## ThCl4 (I41/amd), La on Th's site
r²SCAN+rVV10 with HSE06 band edges results
remark: further charges may be stable
luminescence band width at room temperature for capture of an electron by the defect with charge 0: 0.71 eV

## Yb2(C2O4)(HPO3)2·4H2O (P-1), (01-1) surface, ending in H over OH
r²SCAN results
site-projected magnetic moment of the outermost Yb atoms: 0.94 Bohr magnetons